Computed values

| Formula | System | Theory | Remark | Minimum log10 ratio of the uptake rate on Cu(111) to that on SiO2 at 550 °C | Upper bound of log_10(r_Cu(111)/r_SiO2), r = uptake rate, at 550 °C |
|---|---|---|---|---|---|
| clean Cu(111) surface versus an a-SiO2 surface with 4.1 OH groups per nm² | initial uptake of MoOCl4 with no inhibitor, gas-phase precursor at a pressure of 10 Pa | transition-state theory on rev-vdW-DF2//r2SCAN+rVV10 (no better than guessing on published processes) | this method missed its lab check on sticking probabilities; first steps on ideal surfaces, not a film's selectivity; one patch of a glass that a learned potential made; the limits are for a further step that takes 1 s or no time; the slab has a lower form; this approach missed its lab check on selectivity; uptake on Cu(111) may be too high | -0.3 | 3.2 |